Calculated properties

The (11-20) surface of CaZrP2 in R3m (9.4 Å film) was studied in HSE, where its electron affinity equals 3.77 eV. The (101) surface plane of Pd2La2O5 in P42/m (8.5 Å thick film) was studied in GGA-PBEsol, where its electron affinity equals 3.93 eV. Within DFT-LDA, the (010) surface plane of Mg6S5Se in C2/m (5.5 Å thick film) is found to have an electron affinity of 4.50 eV. Within HSE06+D3, a 2D sheet of Sb4STe5 in Cm (1-layer slab) (remark: doubtful) is found to have an electron affinity of 4.09 eV.